DFT results

| formula | space group | case | theory | remark | result |
|---|---|---|---|---|---|
| surface step cyclo[CH(SiCl₃)CHCHCHCH]* → (Cp)* + SiCl₃* on the Ru/Si-terminated CsCl-type RuSi(110) surface | - | - | r2SCAN+rVV10//rev-vdW-DF2 | not checked against measurements | reaction energy with each species adsorbed separately -0.79 eV |
| decomposition of surface-bound CCHCHC(CH)CHC to surface-bound CCHCHC(C)CHC and hydrogen adatom on Rh(111) | - | - | RPBE//rev-vdW-DF2 | not checked against measurements | reaction energy with each species adsorbed separately -0.29 eV |
| PtCl2(CO)2 adsorbed on Si-terminated PtSi(011) (axes b < a < c) | - | - | r2SCAN+rVV10//rev-vdW-DF2 | the same calculation in rev-vdW-DF2 missed its lab check; a pose with a barely broken bond is lower; some starts fell apart, so it may be short-lived | adsorption energy E_ads (negative = bound) -2.07 eV; energy of formation from Pt(s), CH₄(g), H₂O(g), HCl(g) and H₂(g) 2.90 eV |
| Co | P6₃/mmc | hafnium solute on a cobalt site at an edge ⟨a⟩ dislocation on the basal plane, b = 1/3⟨11-20⟩, ξ ∥ ⟨1-100⟩, gliding on (0001), periodic images of the defect 8.7 Å apart along the line | RPBE | - | dNN(Hf) in the bulk 2.61 Å; Löwdin charge of Hf in the bulk -0.35 e; Hirshfeld-projected atomic moment of hafnium at a bulk site, away from the dislocation 0.39 Bohr magnetons |
| (001)-oriented polar orthorhombic Hf₀.₅Zr₀.₅O₂ (space group Pca2_1) between short-circuited titanium-terminated TiN(111) electrodes | - | film: 8 cation layers of ordered alloy, electrodes: rock-salt TiN strained to film, model: abrupt and single-domain, P reference: cubic fluorite, top interface: 1/2 O added per outermost cation, P direction: toward top | PBEsol with a finer k-mesh on r2SCAN+rVV10 geometries | the same calculation in HSE06 missed its lab check | φBn at the interface where P points from the electrode into the film 0.72 eV; Schottky barrier for electrons ΦBn (P toward the contact) 0.38 eV; hole injection barrier at the electrode from which the polarization points away 3.32 eV; Φp (P pointing toward the interface) 3.66 eV |
| [12̄10] symmetric tilt grain boundary with boundary plane (101̄4) in hcp Ti | - | - | PBEsol + Landauer transport | the same calculation in r2SCAN missed its lab check; its magnetic state is unsure | spin-up specific resistance 4.47 fΩ m²; spin-down resistance-area product 4.47 fΩ m² |
| hydroxylated (1̄11) surface of monoclinic HfO₂, with 2.3 terminal OH, 2.3 bridging OH and 2.3 H₂O per nm² | - | etch step *Hf + *OH + HF(g) + HF(g) → *Hf-F + HF(g) + H2O(g) (HF turning OH into H2O, with a second HF as the proton's relay), simulation cell with a 1.31 nm² cross-section parallel to the surface | transition-state theory on RPBE//r2SCAN+rVV10 | not checked against measurements; a barrierless path may exist; a higher saddle may lie on the way; a lower path may exist; the products lie above the transition state; the saddle covers only a later part of the step | log10 of the rate constant for crossing the barrier from the initial state, in s⁻¹, at 25 °C 11.6 |
| substitutional Mg at the Al site 2.2 Å below the Al/Ir-terminated IrAl(110) surface | - | - | rev-vdW-DF2 | - | height of the magnesium atom over the uppermost atoms of the pristine surface -2.25 Å; off-site displacement of Mg 0.00 Å; distance between Mg and the closest Ir atom 2.58 Å; distance between Mg and the closest Al atom 2.98 Å; Bader net atomic charge Q(Mg) 1.53 e; largest shift in a host atom's position 0.08 Å |
| the gas-phase reaction WF6(thf) → WF6 + THF | - | thf: tetrahydrofuran | PBE0-D3(BJ) | - | W-O internuclear distance to the outgoing ligand in the undissociated reactant 2.253 Å; sum of Wiberg-Mayer bond orders to the leaving ligand 0.32; compliance-based force constant of the bond that breaks 82 N/m; net Bader charge on the leaving group in the reactant 0.14 e; ΔE_elec for dissociation into unrelaxed fragments 127 kJ mol⁻¹ |
| SiC | F4̄3m | H interstitial at the (111) intrinsic stacking fault, net charge +1, measured from its minimum-energy bulk position on whichever side of the polar fault is lower in energy | r2SCAN (VASP) | not checked against measurements; uncertain by about 0.01 eV from the potential step across the fault | defect site energy at a distance of 0.5 Å from the central plane of the fault in the anion-face direction (coordination: 1 C) 0.150 eV; defect site energy at a distance of 1.9 Å from the central plane of the fault in the anion-face direction (coordination: 1 C) 0.382 eV; site energy at 2.1 Å from the fault center toward the cation face, next to 1 C 0.031 eV; defect site energy at a distance of 3.4 Å from the central plane of the fault in the anion-face direction (coordination: 1 C) 0.243 eV; site energy at 4.0 Å from the fault center toward the cation face, next to 1 C -0.015 eV; defect site energy at a distance of 6.0 Å from the central plane of the fault in the anion-face direction (coordination: 1 C) 0.246 eV |
| a-InGaZnO₄ (cooling rate 270 K/ps) | - | Zn atom (bonded to 4 O; 3.56 Å from the defect) at an O vacancy (charge +2; the missing O was bonded to 1 In, 1 Ga and 1 Zn; nearest metals In at 2.6 Å, Zn at 2.7 Å, Zn at 2.8 Å, Ga at 2.9 Å and In at 3.1 Å) | DFT (r2SCAN) | such values missed their lab check; a learned potential made the glass; includes a lasting rearrangement of the glass | ⁶⁷Zn NMR quadrupolar coupling parameter C_Q -19.7 MHz; asymmetry ηQ of the quadrupole coupling tensor 0.72 |
| C54 TiSi2(001) under a thin melt-quenched TaN layer | - | layer of 45 atoms per nm², mean of 2 samples, 157 Å² surface cell, with a the shortest axis and c the longest | DFT (r2SCAN) | a learned potential made the layer; the bare face reconstructs in this cell | mean length of the Si–N bonds joining the added atoms to the substrate 1.79 Å; mean length of the Si–Ta bonds joining the added atoms to the substrate 2.71 Å; mean length of the Ti–N bonds joining the added atoms to the substrate 2.19 Å; mean length of the Ti–Ta bonds joining the added atoms to the substrate 3.07 Å |
| the gas-phase reaction Mo(iPrCp)2H2 → Mo(iPrCp)2 + H2 | - | - | ωB97M(2)//PBE0-D3(BJ) | not checked against measurements | ΔH_rxn at 298 K 135.2 kJ mol⁻¹ |
| Al-terminated θ-CuAl2(110) under a thin melt-quenched Al2O3 layer | - | layer of 49 atoms per nm², mean of 2 samples, cut with its top layer 1.35 Å above the next (Al) layer, termination variant 1, 163 Å² surface cell | DFT (r2SCAN) | a learned potential made the layer | mean aluminum–aluminum bond length between added atoms and the underlying surface 2.76 Å; mean length of the Al–O bonds joining the added atoms to the substrate 1.85 Å |
| a-SiO₂, 1.4 free OH per square nanometre | - | ligand transfer O* + NbCl5 → O-NbCl4* + Cl*, which hands Cl to a top Si atom (originally bonded to 4 O), simulation cell with a 1.45 nm² cross-section parallel to the surface | RPBE//r2SCAN+rVV10 | not checked against measurements; one patch of a glass that a learned potential made; the site is in a strained three-membered ring; the surface is metastable, as it has a lower form | energy of adsorption before the reaction step (negative if bound) 0.14 eV; product energy with respect to the separated reactants -0.24 eV |
| reaction TaF₅* + AlI₃* → AlFI₃* + TaF₄* on the Al-terminated Al₃Ta(110) surface | - | - | optB88-vdW//rev-vdW-DF2 | this method puts whole depositions too far uphill; an adsorbate has partly split | reaction energy with each species adsorbed separately 0.29 eV |
| clean NiSi(010) surface (indexed in Pnma with b as the shortest axis) | - | surface Ni atom (bonded to 4 Si, and to Cl of the adsorbate; 0.2 Å above the adsorbate-free surface's top heavy atom) beside intact adsorbed SiH3Cl, surface concentration Γ = 0.89 nm⁻² | PBEsol ΔSCF on r2SCAN+rVV10 geometries | its lab check passed, but had no case like this; the thin slab distorts; the surface is metastable, as it has a lower form; partly dissociated, with a bond stretched by over 18%; at best metastable, as a reacted form is lower | nickel 2p3/2 core-electron binding energy shift (ΔCEBE) from the same level in the substrate -0.79 eV |
| Ru(0001) (clean surface) | - | reaction [C2H5O]* + Ru(chd)(CO)3 → [C2H5O]Ru(chd)(CO)2* + CO (Ru(chd)(CO)3 = tricarbonyl(1,3-cyclohexadiene)ruthenium) at a full inhibitor layer of ethanol (bound by EtOH → C2H5O* + ½ H2; 5.7 per nm²), in-plane cell area 1.57 nm², pressure of the gas 10 Pa | transition-state theory on rev-vdW-DF2//r2SCAN+rVV10 | not checked against measurements; a spectator ligand has slipped on or left its metal; from a constrained structure, not a true saddle; the top may be a constrained point on the way into the layer; with estimated vibrations | base-10 logarithm of the per-site net rate in s⁻¹ at 150 °C, assuming no competing reactions -29.9; base-10 logarithm of the per-site net rate in s⁻¹ at 250 °C, assuming no competing reactions -24.9; base-10 logarithm of the per-site net rate in s⁻¹ at 350 °C, assuming no competing reactions -21.4 |
| orthorhombic (Pca2_1) Hf₀.₅Zr₀.₅O₂(001) ferroelectric capacitor with W(110) electrodes at zero bias | - | 8 cation planes, ordered cation sublattice, film's in-plane lattice imposed on bcc W, abrupt monodomain model, P taken from the cubic fluorite reference, top-interface O excess of 1/6 per topmost cation | TASK on r2SCAN+rVV10 geometries | not checked against measurements | ΔΦBn (mean of top and bottom interfaces, up minus down polarization) -0.02 eV |
| GaN (wurtzite, P6_3mc) | - | fully relaxed cell | DFT (PBEsol) | - | cell parameter a 3.183 Å; unit-cell edge c 5.186 Å |
| bare W(110) | - | reaction Mo(NtBu)2(NMe2)2 → Mo(NtBu)2(NMe2)* + NMe2* (Mo(NtBu)2(NMe2)2 = bis(tert-butylimido)bis(dimethylamido)molybdenum) at a full inhibitor layer of (dimethylamino)trimethylsilane (bound by SiMe3(NMe2) → SiC5H14N* + ½ H2; 2.0 per nm²), less one molecule per cell,, 1.48 nm² cell | rev-vdW-DF2//r2SCAN+rVV10 | not checked against measurements; an unconfirmed saddle; the inhibitors move aside, over an unknown barrier | apparent activation energy relative to the separated reactants -2.46 eV; activation energy Ea referenced to the adsorbed state 0.32 eV; inhibitor-induced shift in transition-state energy (inhibited minus uninhibited surface, each at its best site) 2.29 eV |
| cyclic adsorbate cyclo[C(CC)CCHCHCHCH] on a Mo(111) slab | - | - | rev-vdW-DF2 | - | nearest-neighbour C_ads–Mo_surf distance 2.07 Å; longest carbon-carbon bond length in the adsorbate 1.48 Å |
| decomposition of surface-bound CH₃CH(CH₃)OH to surface-bound CH₃CH(CH₂)OH and hydrogen adatom on Cu(111) | - | - | harmonic transition-state theory on rev-vdW-DF2 | this method missed its lab check on barriers | log10 k_fwd (s⁻¹) at 200 °C -2.1; log10 k_fwd (s⁻¹) at 300 °C 0.4; log10 k_fwd (s⁻¹) at 400 °C 2.1; log₁₀(k_−1/s⁻¹), reverse step, per site with θ = 1 for each reacting adsorbate, T = 300 °C 7.4; log10 of the reaction probability per gas-surface collision at 300 °C -11.5 |
| the reaction CCO* → C2* + O* on Ir(211) | - | - | harmonic transition-state theory on RPBE//rev-vdW-DF2 | - | log10 k_fwd (s⁻¹) at 200 °C -6.3; log10 k_fwd (s⁻¹) at 300 °C -3.0; log10 k_fwd (s⁻¹) at 400 °C -0.6; log₁₀(k_−1/s⁻¹), reverse step, per site with θ = 1 for each reacting adsorbate, T = 300 °C -4.5 |